First-principles data

CaI₂/PtSSe bilayer by HSE06 with r2SCAN's spin-orbit shift => computed lower sheet's gap 2.11 eV, computed upper sheet's gap 4.65 eV
LaOI/MgAl₂S₄ bilayer by HSE06 with r2SCAN's spin-orbit shift => computed lower sheet's gap 3.02 eV, computed upper sheet's gap 4.50 eV
PtSSe/PtSTe bilayer by HSE06 with r2SCAN's spin-orbit shift => computed lower sheet's gap 1.23 eV, computed upper sheet's gap 2.11 eV
Bi₂Se₃/SnS₂ bilayer by HSE06 with r2SCAN's spin-orbit shift => computed lower sheet's gap 2.46 eV, computed upper sheet's gap 0.915 eV
Ca(OH)₂/WS₂ bilayer by HSE06 with r2SCAN's spin-orbit shift => computed lower sheet's gap 2.04 eV, computed upper sheet's gap 5.13 eV
PbO on Sb2Te3 by HSE06 with r2SCAN's spin-orbit shift => computed lower sheet's gap 0.718 eV, computed upper sheet's gap 3.56 eV
WSeTe/MoTe₂ bilayer by HSE06 with r2SCAN's spin-orbit shift => computed lower sheet's gap 1.37 eV, computed upper sheet's gap 1.49 eV
WS₂/WSeTe bilayer by HSE06 with r2SCAN's spin-orbit shift => computed lower sheet's gap 1.49 eV, computed upper sheet's gap 2.04 eV
GeS/SnS₂ bilayer by HSE06 with r2SCAN's spin-orbit shift => computed lower sheet's gap 2.46 eV, computed upper sheet's gap 2.38 eV
InSe/PtSe₂ bilayer by HSE06 with r2SCAN's spin-orbit shift => computed lower sheet's gap 1.74 eV, computed upper sheet's gap 2.39 eV
PbFI/HfSSe bilayer by HSE06 with r2SCAN's spin-orbit shift => computed lower sheet's gap 1.41 eV, computed upper sheet's gap 2.77 eV
CaI₂/PtTeSe bilayer by HSE06 with r2SCAN's spin-orbit shift => computed lower sheet's gap 1.13 eV, computed upper sheet's gap 4.65 eV
MoS2 on CdI2 by HSE06 with r2SCAN's spin-orbit shift => computed lower sheet's gap 3.12 eV, computed upper sheet's gap 2.07 eV
PtSe₂/PtTe₂ bilayer by HSE06 with r2SCAN's spin-orbit shift => computed lower sheet's gap 0.646 eV, computed upper sheet's gap 1.74 eV
ZrS₂/Mo₀.₅W₀.₅S₂ bilayer by HSE06 with r2SCAN's spin-orbit shift => computed lower sheet's gap 2.05 eV, computed upper sheet's gap 1.98 eV
GaGeTe/SnS bilayer by HSE06 with r2SCAN's spin-orbit shift => computed lower sheet's gap 2.13 eV, computed upper sheet's gap 1.58 eV